compound  system  functional  remark  result
amorphous InGaZnO4 with 6.9 OH per nm²  band of the Ga-O stretch of O bonded to Ga, Hf, In and Zn (mixed with the Zn-O stretch of O bonded to Ga, Hf, In and Zn; one mode per cell) at the reacting site after the step O-HfCl3* + H2O → O-HfCl2(OH)* + HCl (earlier: HfCl4 binds at O-H and loses Cl as HCl), 1.2 nm² cell  r2SCAN+rVV10  one small patch, and a learned potential made the glass; other bonds also changed, which the equation doesn't show; the product may have lower forms  average length of the stretching bonds 1.947 Å; axial component of the bond's Cartesian interatomic force constant 6.4 eV/Å²; share of the assigned vibration in the band 47 %
hydroxylated (001) face of monoclinic-phase HfO2 with bridge-bonded OH at an areal density of 7.6 nm⁻²  band of the antisymmetric Hf-O stretch of O bonded to two Hf and Mo (mixed with the antisymmetric Mo-O stretch of O bonded to two Hf and Mo; the higher in wavenumber of 2 such; one mode per cell) at the reacting site after the step O-H* + O-MoO2Cl* → (O)2MoO2* + HCl (earlier: MoO2Cl2 binds at O-H and loses Cl as HCl), 1.1 nm² cell  rev-vdW-DF2  the product may have lower forms  average length of the stretching bonds 2.112 Å
α-cristobalite SiO2(101) with 4.9 single silanols per nm²  band of the C-H stretch of CH bonded to two C and Hf (5 modes per cell) at the reacting site before the step O-Hf(C5H5)(OH)2* + H2O → O-Hf(OH)3* + CpH (earlier: HfCp(NMe2)3 binds at O-H and loses NMe2 as HNMe2, then H2O replaces the grafted group's NMe2 with OH, releasing HNMe2 (twice)), 1.6 nm² cell  DFT-PBEsol  -  average length of the stretching bonds 1.092 Å
hydroxylated (-111) face of monoclinic-phase ZrO2 with bridge-bonded OH at an areal density of 4.5 nm⁻²  band of the O-H stretch of OH bonded to Hf and two Zr (one mode per cell) at the reacting site before the step O-HfCl3* + H2O → O-HfCl2(OH)* + HCl (earlier: HfCl4 binds at O-H and loses Cl as HCl), 1.3 nm² cell  rev-vdW-DF2  -  average length of the stretching bonds 0.978 Å
bare p(2x2) Ge(100) slab with buckled Ge–Ge dimers  band of the C-C stretch of CH3 bonded to C (mixed with the rock of CH3 bonded to N; the highest in wavenumber of 3 such; one mode per cell) at the reacting site after the step Hf(NEtMe)4 → Hf(NEtMe)3* + NEtMe*, 1.3 nm² cell  r2SCAN+rVV10  the product may have lower forms  average length of the stretching bonds 1.512 Å; axial component of the bond's Cartesian interatomic force constant 19.7 eV/Å²; share of the assigned vibration in the band 41 %
clean (110) surface of molybdenum  band of the antisymmetric C-H stretch of CH3 bonded to In (2 modes per cell) at the reacting site after the step InMe3 → InMe2* + Me*, 1.1 nm² cell  DFT-PBEsol  the product may have lower forms  average length of the stretching bonds 1.100 Å
clean (111) surface of aluminum  band of the antisymmetric N-C stretch of CH3 bonded to N (mixed with the rock of CH3 bonded to N; the lower in wavenumber of 2 such; one mode per cell) at the reacting site after the step SiMe3* → SiMe2* + Me* (earlier: SiMe3(NMe2) dissociates at its bond to NMe2), 1.1 nm² cell  DFT-PBEsol  the product may have lower forms  average length of the stretching bonds 1.470 Å
otherwise H-terminated Si(110)  band of the Ge-H stretch of GeH bonded to Ge and two Si (one mode per cell) at the reacting site after the step BH3(g) → BH2* + H* (at two bonded surface atoms (bare Ge and bare Ge)), 1.3 nm² cell  rev-vdW-DF2  the product may have lower forms  average length of the stretching bonds 1.555 Å
clean (0001) surface of ruthenium  band of the symmetric Ru-Si stretch of SiH bonded to three Ru (mixed with the wag of H bonded to Ru and Si; one mode per cell) at the reacting site before the step Cl* + SiH3* → SiH3Cl (earlier: SiH3Cl dissociates at its bond to Cl), 1.0 nm² cell  rev-vdW-DF2  -  average length of the stretching bonds 2.372 Å
β-Si3N4(0001) surface terminated with 6.0 OH and 6.0 NH per nm²  band of the symmetric Hf-Cl stretch of Cl bonded to Hf (one mode per cell) at the reacting site after the step O-H* + HfCl4 → O-HfCl3* + HCl, 1.5 nm² cell  r2SCAN+rVV10  the product may have lower forms  average length of the stretching bonds 2.325 Å; axial component of the bond's Cartesian interatomic force constant 15.0 eV/Å²
clean (111) surface of rhodium  band of the symmetric Rh-N stretch of NH2 bonded to two Rh (2 modes per cell) at the reacting site after the step N2H4 → NH2* + NH2* (N2H4 dissociates at its N-N bond), 1.0 nm² cell  DFT-PBEsol  the product may have lower forms  average length of the stretching bonds 2.045 Å
H/Si0.5Ge0.5(100)-(2×1) with two H per dimer (one on each atom)  band of the antisymmetric N-C stretch of CH3 bonded to N (3 modes per cell) at the reacting site after the step Si-H* + Hf(NMe2)4 → Si-Hf(NMe2)3* + HNMe2, 1.2 nm² cell  r2SCAN+rVV10  one random arrangement of the alloy; the product may have lower forms  average length of the stretching bonds 1.447 Å; axial component of the bond's Cartesian interatomic force constant 20.6 eV/Å²
W(110) with O occupying threefold hollows at half-monolayer coverage, (2×1)  band of the C-H stretch of CH3 bonded to N (mixed with the symmetric C-H stretch of CH3 bonded to Si; the higher in wavenumber of 2 such; one mode per cell) at the reacting site after the step SiMe3(NMe2) → SiMe3* + NMe2*, 1.1 nm² cell  DFT-PBEsol  the product may have lower forms  average length of the stretching bonds 1.108 Å
hydroxylated α-Al2O3(1-102), with 4.1 terminal OH and 4.1 bridging OH per nm²  band of the O-H stretch of hydrogen-bonded OH bonded to three Al (the 3rd highest in wavenumber of 3 such; one mode per cell) at the reacting site after the step O-H* + SiMe3(NMe2) → O-SiMe3* + HNMe2, 1.2 nm² cell  rev-vdW-DF2  the product may have lower forms  average length of the stretching bonds 1.032 Å
clean (111) surface of iridium  band of the symmetric Pt-C stretch of CH3 bonded to Pt (one mode per cell) at the reacting site after the step Pt(MeCp)Me3 → Pt(MeCp)Me2* + Me*, 1.0 nm² cell  rev-vdW-DF2  other bonds also changed, which the equation doesn't show; the product may have lower forms  average length of the stretching bonds 2.103 Å